r²SCAN+rVV10 gives Cu2 Ge1 Mg2 Sn1 (P-4m2) a formation enthalpy of -0.2 eV per atom.